Within r2SCAN, tetragonal TiMn$_2$Al$_5$ (I4/mmm, No. 139) is found to have a density of 4.18 g/cm³, an energy above competing phases of -7 meV/atom, a cohesive energy of 4.03 eV/atom and a states at Fermi level of 0.28 per eV per atom.

Within r2SCAN+U, rhombohedral ZnCrTi(PO$_4$)$_3$ (R3c, No. 161) is found to have a volume of 11.9 Å³ per atom.

tetragonal Ni$_6$AlGe (P4/mmm, No. 123) was studied in r2SCAN, where its energy of formation equals -0.34 eV per atom.

trigonal SrTiTeO$_6$ (P312, No. 149) was studied in r2SCAN, where its net moment equals 0.00 μB per atom.

The (110) surface of TcZnSn4 (I4/mcm) was studied in r2SCAN, where its surface energy equals 0.91 J/m².

Within r2SCAN, orthorhombic Sc$_2$Cd$_3$In$_3$ (Pmmm, No. 47) is found to have a volume of 21.8 Å³ per atom.

The (20-1) surface of Sc2InS4 (C2/m) was studied in r2SCAN (remark: may be polar), where its surface energy equals 0.44 J/m².

Within r2SCAN, trigonal AgSn$_2$Sb$_3$ (P$\bar{3}$m1, No. 164) is found to have a net moment of 0.00 μB per atom.

orthorhombic Sc$_3$Se (Pnma, No. 62) was studied in r2SCAN, where its density equals 4.06 g/cm³, its energy above competing phases equals 24 meV/atom, its cohesive energy equals 4.54 eV/atom and its states at Fermi level equals 0.27 per eV per atom.

Within r2SCAN+rVV10, rhombohedral La$_3$ScO$_6$(21$\bar{3}$1) (R$\bar{3}$, No. 148) is found to have a surface energy of 1.16 J/m².

Within a learned potential, at 300 K with vibrations, on a structure that the potential relaxed and DFT didn't, Ni2Mn3O8 (C2/m) is found to have a volume at 300 K with vibrations by a learned potential of 9.94 Å³ per atom.

tetragonal MgInGaSe$_4$ (I$\bar{4}$, No. 82) (temperature: 300) was studied in Boltzmann equation in PET-MAD, on a structure that the potential relaxed and DFT didn't, where its share of the lattice thermal conductivity that is tunnelling between modes at 300 K by the Boltzmann equation in a learned potential equals 1.00 %, its share of the heat-carrying phonons' scattering that is by four-phonon collisions at 300 K by the Boltzmann equation in a learned potential equals 9.0 %, its free path beyond which half of the heat is carried at 300 K by the Boltzmann equation in a learned potential equals 88.3 nm, its lattice thermal conductivity along a at 300 K by the Boltzmann equation in a learned potential equals 5.05 W/(m K), its lattice thermal conductivity along b at 300 K by the Boltzmann equation in a learned potential equals 5.05 W/(m K) and its lattice thermal conductivity along c at 300 K by the Boltzmann equation in a learned potential equals 7.32 W/(m K).

Within r2SCAN, Be2Ge2As3P (C2) is found to have an energy of formation of -0.27 eV per atom.

Within HSE06, ottemannite ditin trisulfide is found to have a least vertical distance from the electrons' band to the next, near its edge, in HSE06, up to 5 eV of 0.00 eV and a mean mass of the heavier carrier in HSE06 of 0.83 mₑ.

orthorhombic Ca$_3$Cu$_3$Ga$_8$ (Immm, No. 71) was studied in r2SCAN, where its volume equals 17.8 Å³ per atom.

Within strained cells' stresses (r2SCAN+rVV10), Cd2GeSiAs4 (I-4) is found to have a longitudinal modulus, as AMSET was given it of 111 GPa.